compound, case, method, remark, result
In2O3 (amorphous), "O atom (bonded to 4 In; 3.29 Å from the defect) at an O vacancy holding two H (charge +2; as one H on metal and a hydroxyl; the missing O was bonded to 4 In; nearest metals In at 2.1 Å, In at 2.5 Å, In at 2.8 Å, In at 2.9 Å and In at 3.5 Å)", LAK on r2SCAN geometries, such values missed their lab check; a learned potential made the glass, nuclear quadrupole coupling constant C_Q of ¹⁷O -2.11 MHz
non-crystalline In–Ga–Zn oxide with [In]:[Ga]:[Zn] = 1:1:2, "O atom (bonded to 2 Ga and 1 Zn; 2.65 Å from the defect) at interstitial H (charge -1; as a hydroxyl; nearest metals Zn at 2.4 Å, Zn at 2.4 Å, Zn at 2.5 Å, Ga at 2.8 Å and In at 3.0 Å)", HSE06 on r2SCAN geometries, "such values missed their lab check; a learned potential made the glass; it may ionize in a larger cell; metals trap two of the electrons, and in HSE06 such forms are almost never as stable as charge +1", nuclear quadrupole coupling constant C_Q of ¹⁷O -4.19 MHz
underdense amorphous InGaZnO4 of density 4.75 g/cm³, "O atom (of a hydroxyl; neighbours Ga at 1.94 Å (which has 4 O), Zn at 2.07 Å (4 O), Zn at 2.44 Å (5 O); H at 0.990 Å; 0.99 Å from the defect) at interstitial H (charge -1; as a hydroxyl; nearest metals Ga at 2.4 Å, Ga at 2.5 Å, Zn at 2.5 Å, Zn at 3.2 Å and In at 3.4 Å)", LAK on r2SCAN geometries, "such values missed their lab check; a learned potential made the glass; metals trap two of the electrons, and in HSE06 such forms are almost never as stable as charge +1; includes a lasting rearrangement of the glass", nuclear quadrupole coupling constant C_Q of ¹⁷O -4.67 MHz; EFG tensor asymmetry 0.77
non-crystalline In–Ga–Zn oxide with [In]:[Ga]:[Zn] = 2:1:1, "O atom (bonded to 2 In and 1 Ga at 1.89 to 2.19 Å), quenched structure 4, no defects", r2SCAN with semicore states, "such values missed their lab check; a learned potential made the glass; the sign means little, as η is near 1", nuclear quadrupole coupling constant C_Q of ¹⁷O 4.98 MHz
amorphous In-Ga-Zn oxide (In:Ga:Zn = 3:1:2), "O atom (bonded to 2 In and 1 Zn; 3.97 Å from the defect) at interstitial H (charge +1; as a hydroxyl; nearest metals Zn at 2.5 Å, In at 2.7 Å, Ga at 2.8 Å, Ga at 3.0 Å and In at 3.1 Å)", LAK on r2SCAN geometries, such values missed their lab check; a learned potential made the glass; the structure isn't a minimum in HSE06, nuclear quadrupole coupling constant C_Q of ¹⁷O 5.31 MHz
amorphous In-Zn-O with In:Zn = 2:1, "O atom (bonded to 3 In and 1 Zn; 2.61 Å from the defect) at an O vacancy (charge 0; the missing O was bonded to 3 In and 1 Zn; nearest metals In at 1.7 Å, Zn at 1.8 Å, In at 2.2 Å, In at 3.0 Å and In at 3.3 Å)", LAK on r2SCAN geometries, such values missed their lab check; a learned potential made the glass; it may ionize in a larger cell, nuclear quadrupole coupling constant C_Q of ¹⁷O 1.77 MHz
non-crystalline In–Ga–Zn oxide with [In]:[Ga]:[Zn] = 1:1:4, "O atom (neighbours Zn at 2.02 Å (which has 5 O), Zn at 2.04 Å (4 O), In at 2.11 Å (4 O), Zn at 2.19 Å (6 O); 2.56 Å from the defect) at interstitial H (charge -1; as H on metal; nearest metals Zn at 1.7 Å, In at 1.8 Å, Zn at 2.6 Å, Ga at 3.2 Å and Zn at 3.2 Å)", LAK on r2SCAN geometries, such values missed their lab check; a learned potential made the glass; usually not the lowest form at this charge, nuclear quadrupole coupling constant C_Q of ¹⁷O 3.29 MHz; EFG tensor asymmetry 0.89
Ga2O3 (amorphous), "O atom (bonded to 3 Ga at 1.82 to 1.90 Å), quenched structure 2, no defects", LAK on r2SCAN geometries, such values missed their lab check; a learned potential made the glass, nuclear quadrupole coupling constant C_Q of ¹⁷O 4.80 MHz